Calculated properties

* tetragonal Sc$_2$NiPd (P4/mmm, #123), superlattice with a 1 + 1 repeat: DFT-PBEsol calculated E$_g$ 0.00 eV
* γ-MoC (P-6m2): hybrid DFT (HSE06) calculated E$_g$ 0.00 eV [measured: MoC (phase not stated): band gap = 0 eV (a metal, no gap)]
* tetragonal Mn$_4$Al$_2$InGa (P4/mmm, #123), superlattice with a 2 + 2 repeat: DFT (r2SCAN) net magnetization 1.63 μB/atom
* Cu2AlFeS4 (I-4): SevenNet-l3i5 (machine-learned potential) formation energy per atom -0.57 eV/atom
* Mn4Fe2AlGa (Pmmm), 1 + 1 superlattice: DFT-PBEsol density 7.680 g/cc, average nearest-neighbor distance 2.473 angstrom, lattice constant a 3.107 angstrom, b-axis length 3.860 angstrom, c 7.719 angstrom, average nearest-neighbor distance around Ga (CN = 12) 2.561 angstrom
* monoclinic KBiSTe (P2$_1$/m, #11): hybrid DFT (HSE06) effective mass of electrons 0.21 m0
* TaP (I41md): PET-OMat-S (machine-learned potential) formation energy per atom -0.92 eV/atom
* rock-salt ZrN (Fm-3m): hybrid DFT (HSE06) DOS within ~0.4 eV of E$_F$ 0.272 states/eV per atom
* δ′-NbN: WC (remark: doubtful: it includes the strain energy of another functional's geometry) formation energy per atom -1.33 eV/atom [measured: NbN (phase not stated): formation enthalpy = -237.7 kJ/mol (298 K)]
* tetragonal Ta$_6$AgAu (P4/mmm, #123), superlattice with a 1 + 1 repeat: rSCAN (remark: doubtful: it includes the strain energy of another functional's geometry) formation energy per atom 0.09 eV/atom
* monoclinic Rh$_2$PtTi$_2$Al$_2$ (P2$_1$/m, #11), superlattice with a 2 + 2 repeat: DFT (r2SCAN) average volume per atom 15.6 Å^3/atom
* tetragonal CaMg$_2$InO (P4/mmm, #123): MACE-MPA-0 (machine-learned potential) formation energy per atom -1.16 eV/atom
* tetragonal Nb$_2$Pd (I4/mcm, #140): DFT-PBEsol average volume per atom 17.0 Å^3/atom
* trigonal SrEu$_2$Bi$_2$ (P-3m1, #164): DFT-PBEsol net magnetization 2.80 μB/atom
* SrCuAlN (P4/nmm): PET-MAD-S 1.6 (machine-learned potential) elastic stiffness coefficient c$_{44}$ 35.95 GPa, max. Γ phonon freq. (computed cell) 817.4 1/cm, ν$_H$ 0.307, longitudinal wave speed c$_L$ in a polycrystal 5.268 km/s, transverse sound velocity v$_t$ of the polycrystalline aggregate 2.781 km/s, Θ$_D$ (elastic) 358.5 K
* monoclinic BaSrCd$_2$Bi$_2$H$_2$ (P2$_1$/m, #11), superlattice with a 2 + 2 repeat: hybrid DFT (HSE06) onset of the high-absorption region (α ≥ 10/μm) 1.921 eV, reflectance R at λ = 589 nm 40.71 %, refractive index at 589 nm 4.416, refractive index at 193 nm 0.937, extinction coefficient k at 193 nm 1.802
* orthorhombic In$_2$BrCl (Pmmm, #47), superlattice with a 3 + 3 repeat: DFT (LDA) (remark: doubtful) effective mass of electrons 0.25 m0
* tetragonal Nb$_2$S (P4/nmm, #129): DFT (r2SCAN) DOS within ~0.4 eV of E$_F$ 0.545 states/eV per atom
* Ba4AgAuO4F2 (C2/m): DFT (r2SCAN) formation energy per atom -2.50 eV/atom
* monoclinic LiTlCl$_4$ (C2/m, #12): HSE06+D3(BJ) calculated E$_g$ 3.38 eV
* orthorhombic Hf$_4$C$_3$S (Cmmm, #65): DFT-PBEsol formation energy per atom -1.13 eV/atom
* Sr2Pd2Ga (Fdd2): hybrid DFT (HSE06) (remark: doubtful: it includes the strain energy of another functional's geometry) formation energy per atom -0.78 eV/atom
* HfVFeNi (P4mm): DFT-PBEsol calculated E$_g$ 0.00 eV
* ScPtPdZn (I-4m2): MACE-MPA-0 (machine-learned potential) G$_{VRH}$ 51.20 GPa, Young's modulus (Voigt–Reuss–Hill average) 137.1 GPa, elastic stiffness coefficient c$_{11}$ 184.6 GPa, elastic stiffness coefficient c$_{12}$ 99.47 GPa, elastic stiffness coefficient c$_{13}$ 130.1 GPa, elastic stiffness coefficient c$_{33}$ 204.5 GPa
* AlB2-type YB2 (P6/mmm): MVS DOS within ~0.4 eV of E$_F$ 0.272 states/eV per atom
* orthorhombic HfZrFeNi (Amm2, #38): hybrid DFT (HSE06) DOS within ~0.4 eV of E$_F$ 0.560 states/eV per atom
* gamma-TiAl (P4/mmm, #123): DFT (r2SCAN) lattice constant a 2.815 angstrom, c 4.054 angstrom, density 3.870 g/cc, average nearest-neighbor distance 2.815 angstrom, average nearest-neighbor distance around Ti (CN = 12) 2.832 angstrom [measured: TiAl (tetragonal P4/mmm): a = 2.831, c = 4.067 Å (phase in multiphase Ta-doped Ti-Al alloy, XRD Rietveld refinement); TiAl (γ, P4/mmm): density = 3.7 g/cm³]
* hexagonal NbSe (P-6m2, #187): SOGGA DOS within ~0.4 eV of E$_F$ 0.641 states/eV per atom
* orthorhombic Fe$_6$AlGa (Pmmm, #47), superlattice with a 3 + 3 repeat: TASK DOS within ~0.4 eV of E$_F$ 0.673 states/eV per atom, spin polarisation near the Fermi level -56.82 %, maximum atom-resolved spin moment 2.685 μ_B
* cubic InS (Fm-3m, #225): MACE-MPA-0 (machine-learned potential) formation energy per atom -0.40 eV/atom [measured: InS (Pnnm): formation enthalpy = -138.1 kJ/mol, or -0.7157 eV/atom (298.15 K)]
* tetragonal BeGa$_2$Te$_4$ (I-4, #82): DFT-PBEsol average volume per atom 27.8 Å^3/atom
* orthorhombic TiNbPt$_2$Si$_2$ (Pmc2$_1$, #26), superlattice with a 1 + 1 repeat: DFT-PBEsol average volume per atom 14.7 Å^3/atom